{"compound": "tetragonal SiO2", "space_group": "I-42d", "system": "(110)-oriented surface", "lab value": "SiO2 (amorphous, fused silica): mean surface energy 0.3 J/m² (approximate, solid-vapour)", "method": "DFT (r2SCAN)", "surface formation energy [J/m^2]": 2.3}
{"compound": "orthorhombic Rh3Bi14", "space_group": "Fddd", "system": "(113)-oriented surface", "method": "r2SCAN+rVV10", "remark": "perhaps lowered by a distortion", "surface formation energy [J/m^2]": 0.6}
{"compound": "monoclinic Na2Sr4(O2)5", "space_group": "C2/m", "system": "(001)-oriented surface", "method": "DFT (r2SCAN)", "remark": "perhaps lowered by a distortion", "surface formation energy [J/m^2]": 0.4}
{"compound": "monoclinic Si15O8N14", "space_group": "Pc", "system": "(210)-oriented surface", "method": "DFT (r2SCAN)", "surface formation energy [J/m^2]": 2.1}
{"compound": "W3MoTe12O48", "space_group": "P-1", "system": "(201) surface", "method": "DFT (r2SCAN)", "remark": "may be polar", "surface formation energy [J/m^2]": 1.2}
{"compound": "triclinic Na4Li3Ag2Mg3Te8", "space_group": "P1", "system": "(011)-oriented surface", "method": "DFT (r2SCAN)", "surface formation energy [J/m^2]": 0.3}
{"compound": "tetragonal BeSiP2", "space_group": "I-42d", "system": "(101)-oriented surface", "method": "DFT (r2SCAN)", "surface formation energy [J/m^2]": 1.3}
{"compound": "Fe8Ga", "space_group": "C2/m", "system": "(010) surface", "method": "DFT (r2SCAN)", "surface formation energy [J/m^2]": 2.3}
{"compound": "tetragonal MgScInS4", "space_group": "P4_122", "system": "(001)-oriented surface", "method": "r2SCAN+rVV10", "surface formation energy [J/m^2]": 0.7}
{"compound": "hexagonal Hg3Al2C", "space_group": "P6_3/mmc", "system": "(0001)-oriented surface", "method": "DFT (r2SCAN)", "remark": "perhaps lowered by a distortion", "surface formation energy [J/m^2]": 0.6}
{"compound": "BiAsO3", "space_group": "P212121", "system": "(110) surface", "method": "DFT (r2SCAN)", "surface formation energy [J/m^2]": 0.3}
{"compound": "hexagonal LaGd", "space_group": "P6_3/mmc", "system": "(10-11)-oriented surface", "method": "DFT (r2SCAN)", "surface formation energy [J/m^2]": 0.8}
{"compound": "cubic VIrSi", "space_group": "F-43m", "system": "(210)-oriented surface", "method": "DFT (r2SCAN)", "surface formation energy [J/m^2]": 2.6}
{"compound": "orthorhombic (CO2)(TeF6)", "space_group": "Cmmm", "system": "(130)-oriented surface", "method": "r2SCAN+rVV10", "surface formation energy [J/m^2]": 0.1}
{"compound": "MgInSnAs3", "space_group": "Imm2", "system": "(116) surface", "method": "r2SCAN+rVV10", "surface formation energy [J/m^2]": 0.7}
{"compound": "trigonal Sr2CaO3", "space_group": "P-3m1", "system": "(01-14)-oriented surface", "method": "r2SCAN+rVV10", "surface formation energy [J/m^2]": 0.8}
{"compound": "monoclinic LiLa2SbO6", "space_group": "P2_1/c", "system": "(101)-oriented surface", "method": "DFT (r2SCAN)", "surface formation energy [J/m^2]": 1.1}
{"compound": "GaAl3Sb4", "space_group": "I-42m", "system": "(101) surface", "method": "DFT (r2SCAN)", "surface formation energy [J/m^2]": 0.8}
{"compound": "monoclinic PtCuBe2", "space_group": "P2_1", "system": "(011)-oriented surface", "method": "DFT (r2SCAN)", "surface formation energy [J/m^2]": 1.6}
{"compound": "BiIn2O3F3", "space_group": "Pbcm", "system": "(100) surface", "method": "r2SCAN+rVV10", "surface formation energy [J/m^2]": 0.4}
{"compound": "K2TiSi3O9", "space_group": "P63/m", "system": "(10-11) surface", "method": "DFT (r2SCAN)", "surface formation energy [J/m^2]": 1.0}
{"compound": "tetragonal GaAlTeO6", "space_group": "P4_2nm", "system": "(101)-oriented surface", "method": "DFT (r2SCAN)", "surface formation energy [J/m^2]": 1.4}
{"compound": "rhombohedral LiAg2GaAl2O6", "space_group": "R-3m", "system": "(01-18)-oriented surface", "method": "DFT (r2SCAN)", "surface formation energy [J/m^2]": 0.9}
{"compound": "ScNbCoAl3", "space_group": "P63mc", "system": "(10-11) surface", "method": "DFT (r2SCAN)", "surface formation energy [J/m^2]": 1.9}